Computed values

InGaZnO₄ (P2/m, No. 10), complex of a substitutional Sn impurity at the Ga site and an O self-interstitial, row-type Ga/Zn arrangement, net charge: -1, defect symmetry: Cs / RPBE at r2SCAN's lattice (remark: further local modes may be missing) / mean separation of the defect's oxygen atom from 2 neighbouring zinc atoms: 1.907 Å